Computed values

Within HSE, interstitial Fe near the Si(001)/Si<sub>4</sub>O<sub>5</sub>N<sub>2</sub> interface (0.2 Å into the Si from interface 2, bonded to 1 N + 4 Si at charge +2, bonded to 1 N + 5 Si at charge -1) (remark: one site in one model; one charge is only metastable; includes a wider rearrangement of the stack; not converged with the cell's size; includes rebonding) is found to have a vertical charge transition level above the Si VBM (charge -1 → 0) of 0.89 eV, a reorganisation energy released in charge state 0 after vertical charge transition from -1 of 1.09 eV and a configuration coordinate displacement ΔQ for the 0/-1 transition of 22.2 amu^½ Å.
Within HSE, a Si vacancy near the interface of nitrided SiO2 on Si(110) (Δz = 8.4 Å into Si from interface 1, site with coordination 4 (all Si)) (remark: one site in one model; this method missed its lab check; includes rebonding) is found to have a vertical charge transition level above the Si VBM (charge -1 → -2) of 1.27 eV, a reorganisation energy released in charge state -2 after vertical charge transition from -1 of 0.44 eV, a vertical charge transition level above the Si VBM (charge -2 → -1) of 0.72 eV, a reorganisation energy released in charge state -1 after vertical charge transition from -2 of 0.11 eV and a configuration coordinate displacement ΔQ for the -1/-2 transition of 6.7 amu^½ Å.
V_Si near the Al<sub>2</sub>O<sub>3</sub>/Si(001) interface (0.4 Å into the Si from interface 2, the lower (001) face of Si against Al2O3, at a site bonded to 2 O + 2 Si) was studied in HSE (remark: one site in one model; includes a wider rearrangement of the stack; not converged with the cell's size; this method missed its lab check; includes rebonding), where its vertical charge transition level above the Si VBM (charge -1 → 0) equals 0.22 eV, its reorganisation energy released in charge state 0 after vertical charge transition from -1 equals 0.34 eV and its configuration coordinate displacement ΔQ for the 0/-1 transition equals 9.1 amu^½ Å.
Within HSE, V_Si near the interface of HfO<sub>2</sub>-capped SiO<sub>2</sub> on Si(110) (6.5 Å into the Si from interface 4, the lower (110) face of Si against SiO2, at a site bonded to 4 Si) (remark: one site in one model; one charge is only metastable; a nearby site is lower; a lower state of another sort isn't counted; this method missed its lab check) is found to have a vertical charge transition level above the Si VBM (charge +2 → +1) of 0.03 eV, a reorganisation energy released in charge state +1 after vertical charge transition from +2 of 0.20 eV, a vertical charge transition level above the Si VBM (charge +1 → +2) of -0.40 eV, a reorganisation energy released in charge state +2 after vertical charge transition from +1 of 0.23 eV and a configuration coordinate displacement ΔQ for the +2/+1 transition of 2.7 amu^½ Å.